Si: silicon with 2 C and 1 O added, and 1 Si removed, structure 6ed285 was studied in PBEsol, where its energy relative to the starting structure equals 0.41 eV.